| crystal | symmetry | theory | result |
|---|---|---|---|
| Y3MgAg3In2 | Amm2 | r2SCAN | interband ε2 (0.5 eV) 55; interband ε2 (0.75 eV) 38; interband ε2 (1 eV) 28; interband ε2 (1.25 eV) 25; interband ε2 (1.5 eV) 22; interband ε2 (2 eV) 17 |
| NaCaPuF6 | P3 | r2SCAN | energy of formation -3.93 eV/atom |